We ran DFT (PBEsol) on ordered SrHf₀.₅Ti₀.₅O₃ in No. 38 ((010)-plane biaxial strain: -1.6%) (remark: doubtful) and found that its E_strained − E_unstrained is 7.173 meV atom⁻¹.
When PbZrO₃ in No. 99 ((100)-plane biaxial strain: +0.75%) is calculated with CHGNet 0.3.0 (machine-learned potential), the E_strained − E_unstrained is 0.954 meV atom⁻¹ and the mean in-plane stress σ_∥ (positive = tensile) is 1.308 GPa.
We ran Stillinger-Weber (force field) on ordered Hg₀.₈Zn₀.₂Te in No. 119 ((110)-plane biaxial strain: +0.75%) and found that its E_strained − E_unstrained is 0.566 meV atom⁻¹ and its mean in-plane stress σ_∥ (positive = tensile) is 0.372 GPa.
We ran DFT-LDA on FeTi₂S₄ in No. 12 ((001)-plane biaxial strain: +2%) and found that its E_strained − E_unstrained is 9.769 meV atom⁻¹ and its mean in-plane stress σ_∥ (positive = tensile) is 5.305 GPa.
When beta-PbO₂ in No. 136 (+1.6% [110] uniaxial strain) is calculated with DFT (PBE), the E_strained − E_unstrained is 1.853 meV atom⁻¹ and the tension-positive uniaxial stress is 2.659 GPa.
We ran CHGNet 0.3.0 (machine-learned potential) on HfO₂ in No. 29 ((001)-plane biaxial strain: +3%, cell clamped out of plane) (remark: doubtful) and found that its E_strained − E_unstrained is 14.43 meV atom⁻¹ and its mean in-plane stress σ_∥ (positive = tensile) is -0.326 GPa.
When ordered Ba₀.₅Sr₀.₅ZrO₃ in No. 44 (-1.2% [001] uniaxial strain) is calculated with DFT (r2SCAN), the E_strained − E_unstrained is 1.680 meV atom⁻¹ and the tension-positive uniaxial stress is -2.932 GPa.
We ran MACE-MPA-0+D3(BJ) (machine-learned potential) on ordered LaCl₁.₅I₁.₅ in No. 38 (-1.5% [100] uniaxial strain) and found that its E_strained − E_unstrained is 1.144 meV atom⁻¹ and its tension-positive uniaxial stress is -0.795 GPa.